rev-vdW-DF2 run on an adatom of Au on free-standing monolayer GeS (puckered) (remark: not checked against measurements) finished: binding energy of the free neutral atom to the sheet (positive if bound) = 1.66 eV
rev-vdW-DF2 run on interstitial platinum within the layer of free-standing single-layer 1T-PtS2 (remark: the same atoms are lower as another defect; not checked against measurements) finished: binding energy of the free neutral atom to the sheet (positive if bound) = 3.16 eV
rev-vdW-DF2 run on an adatom of Si on free-standing monolayer 2H-MoS2 (remark: not checked against measurements) finished: binding energy of the free neutral atom to the sheet (positive if bound) = 1.53 eV
rev-vdW-DF2 run on Li adsorbed on free-standing single-layer 2H-WS2 (remark: depends on the cell's size; not checked against measurements) finished: binding energy of the free neutral atom to the sheet (positive if bound) = 1.45 eV
rev-vdW-DF2 run on Se_ad on free-standing puckered single-layer SnSe (remark: not checked against measurements) finished: binding energy of the free neutral atom to the sheet (positive if bound) = 2.13 eV
DFT-HSE06 run on interstitial Ti inside the layer in free-standing monolayer 1T-HfS2 (remark: depends on the cell's size; the same atoms are lower as another defect; not checked against measurements) finished: binding energy of the free neutral atom to the sheet (positive if bound) = 2.46 eV
r2SCAN+rVV10 run on Cl adatom on free-standing monolayer black phosphorus (remark: not checked against measurements) finished: binding energy of the free neutral atom to the sheet (positive if bound) = 1.66 eV
DFT-HSE06 run on an adatom of Cl on free-standing monolayer GaSe (remark: not checked against measurements) finished: binding energy of the free neutral atom to the sheet (positive if bound) = 1.09 eV
r2SCAN+rVV10 run on Pd adsorbed on free-standing single-layer 2H-MoTe2 (remark: not checked against measurements) finished: binding energy of the free neutral atom to the sheet (positive if bound) = 2.88 eV
rev-vdW-DF2 run on adsorbed As atom on an isolated single layer of 2D arsenic in the buckled honeycomb phase (remark: depends on the cell's size; not checked against measurements) finished: binding energy of the free neutral atom to the sheet (positive if bound) = 1.69 eV
rev-vdW-DF2 run on H adatom on freestanding monolayer 1T-ZrS2 (remark: depends on the cell's size; not checked against measurements) finished: binding energy of the free neutral atom to the sheet (positive if bound) = 1.80 eV
DFT-HSE06 run on an adatom of Ti on the Se face on free-standing monolayer MoSSe (Janus 2H) (remark: the same atoms are lower as another defect; not checked against measurements) finished: binding energy of the free neutral atom to the sheet (positive if bound) = 1.19 eV
DFT-HSE06 run on O adatom on freestanding monolayer 1T-HfSe2 (remark: the same atoms are lower as another defect; not checked against measurements) finished: binding energy of the free neutral atom to the sheet (positive if bound) = 3.35 eV
rev-vdW-DF2 run on an adatom of Bi on free-standing monolayer 2H-MoSe2 (remark: not checked against measurements) finished: binding energy of the free neutral atom to the sheet (positive if bound) = 0.41 eV
rev-vdW-DF2 run on an adatom of P on free-standing monolayer h-BN (remark: not checked against measurements) finished: binding energy of the free neutral atom to the sheet (positive if bound) = 0.15 eV
DFT-HSE06 run on O_ad on free-standing ML MoSi2N4 (remark: not checked against measurements) finished: binding energy of the free neutral atom to the sheet (positive if bound) = 1.22 eV